Simulation summary

formula; space group; case; theory; remark; result
near-interface N dangling bond back-bonded to two Si for Si₃N₄ on Si(001); -; 3.0 Å into the amorphous Si3N4 from interface 1, total charge 0, reaction: N-H → bare N + H on a nearby anion; r2SCAN; "one path at one site in one model; not checked against measurements"; "forward reaction barrier 1.95 eV; barrier height for the reverse reaction 1.12 eV; reaction energy ΔE_r (E_FS − E_IS) 0.83 eV"
4H-SiC; P63mc; Mg on Si's site next to vanadium (V, which isn't a vacancy) on Si's site, 4H polytype, charge +1, spin 1, on the hexagonal site of Si and the quasi-cubic site of Si, about Cs symmetry, nucleus: C with 3 Si at 1.84 to 1.86 Å and 1 Mg at 2.13 Å, with the most spin, mean of 2 alike; HSE06; -; "isotropic ¹³C hyperfine coupling constant 18.8 MHz; dipolar ¹³C hyperfine coupling constant T (A∥ = a_iso + 2T) 21.7 MHz; Voronoi spin population of the atom 0.456 electrons; N_s↑ − N_s↓ in the atom's PAW sphere 0.013 electrons; p-orbital spin population in the atom's PAW sphere 0.246 electrons"
wurtzite GaN with 4.17% Li and 4.17% P on the cation sublattice; -; unstressed, one Ga₄₄Li₂P₂N₄₈ SQS, uniform polarity inversion across the flat-layer hexagonal state; r²SCAN+rVV10; -; "average anion displacement during polarization switching, measured against the cations 1.271 Å; anion effective charge Z_eff averaged over its displacement -2.98 e"
amorphous In-Ga-O with In:Ga = 1:2; -; "In atom (bonded to 5 O and 1 H; to 5 O without the defect; 2.38 Å from the defect) at interstitial H (charge -1; as H on metal; nearest metals Ga at 1.8 Å, In at 2.1 Å, In at 2.4 Å, In at 3.3 Å and Ga at 3.5 Å)"; r2SCAN; "not checked against measurements; a learned potential made the glass; usually not the lowest form at this charge; includes a lasting rearrangement of the glass; without the cell's charged background, about 0.2 eV higher per unit of positive charge; with the core hole its sign may differ"; "In 1s XPS binding energy shift (initial-state approximation) referenced to the mean of all In sites in the defect-free film -0.31 eV; In 1s binding energy shift in the initial-state approximation, relative to the same atom without the defect -0.17 eV"
the reaction Mo(CO)6* + O* → Mo(CO)5* + CO2* on Mo(111); -; -; harmonic transition-state theory on RPBE//rev-vdW-DF2; a lower minimum lies just before the saddle; log10 of the forward rate constant in s⁻¹ at 200 °C, per site at unit coverages 0.3
the reaction Al(EtCp)(CH3)2* → Al(EtCp)(CH3)* + CH3* on Al/Ir-terminated IrAl(110); -; -; harmonic transition-state theory on RPBE//rev-vdW-DF2; an adsorbate's ring lies on the surface, and has nearly left its metal; "log10(k_f/s⁻¹) at 200 °C 10.0; log10(k_f/s⁻¹) at 300 °C 10.5; log10(k_f/s⁻¹) at 400 °C 10.9; log10 of the reverse reaction rate per site in s⁻¹ at unit coverages and 300 °C 4.8"
Be+Ti co-substituted GaN in the zinc blende structure (cation site fractions: Be 12.5%, Ti 12.5%); -; stress-free, Ga₃₆Be₆Ti₆N₄₈ SQS supercell, one configuration; PBEsol; not checked against measurements; energy relative to the wurtzite phase -3.9 meV per formula unit
F/Si(100)-(2×1) with F-Si-Si-F dimers; -; "etch step (*Si)2SiF2 + Cl2(g) → (*Si)SiClF2 + *SiCl (Cl2 breaking the Si-Si back bond; once the site has reacted with 1 F2), simulation cell of 1.18 nm²"; r²SCAN+rVV10; -; "Si-Cl bond length at the saddle point, shorter of two new bonds 2.65 Å; Si···Cl distance in the TS, longer of the two bonds that form 4.02 Å; scissile Cl–Cl bond length in the transition-state geometry 2.24 Å; scissile Si–Si bond length in the transition-state geometry 2.71 Å"
polar orthorhombic hafnium(IV) oxide; Pca2₁; Ti-for-Hf substitution, charge +1, spin 1/2, about C1 symmetry, nucleus: O with 3 Hf at 2.05 to 2.16 Å, 2.73 Å from the atom with the most spin; HSE06; "a lower, rearranged state exists; the electron may be partly the host's own"; p-orbital spin population in the atom's PAW sphere 0.031 electrons
reaction Rh(EtCp)(chd)* + O* → Rh(cyclo[CH2CHCHCHCHCH])(EtCp)* + OH* on Rh(211) precovered with 7.9 O per nm²; -; 1.78 nm² cell, chd: 1,3-cyclohexadiene; harmonic transition-state theory on r²SCAN+rVV10//rev-vdW-DF2; "the same calculation in rev-vdW-DF2 missed its lab check on clean surfaces' barriers; the layer rearranges into a higher form than its reference, and a lower one may exist; an adsorbate's ring lies on the surface, and has nearly left its metal; the surface itself rearranges; the barrier may be too low, as DFT didn't follow the whole path; the slab's lower magnetic state isn't used; may be too fast, as any rise to the separated fragments isn't counted"; "log10 of the forward rate constant in s⁻¹ at 200 °C, per site at unit coverages 8.1; log10 of the forward rate constant in s⁻¹ at 300 °C, per site at unit coverages 9.0; log10 of the forward rate constant in s⁻¹ at 400 °C, per site at unit coverages 9.7"
hydrogen interstitial defect in amorphous In-Ga-Zn oxide of metal composition In:Ga:Zn = 2:3:1; -; E_F at CBM, ½H₂ as reference state, 174-atom structure no. 2; HISS; "a learned potential made the glass; not checked against measurements"; E_form at the most stable site (OH beside 2 trapped e⁻, q = -1) -0.36 eV
a-InGaZnO (In:Ga:Zn = 2:1:2); -; "In atom (bonded to 5 O; 3.98 Å from the defect) at an O vacancy holding two H (charge 0; as two H on metals; the missing O was bonded to 1 In, 1 Ga and 1 Zn; nearest metals Ga at 1.7 Å, Zn at 2.1 Å, In at 2.2 Å, Zn at 3.4 Å and Ga at 3.5 Å)"; r2SCAN; "such values missed their lab check, which had only other elements; a learned potential made the glass"; "C_Q (e²qQ/h) of ¹¹⁵In 213 MHz; quadrupole asymmetry parameter η 0.14"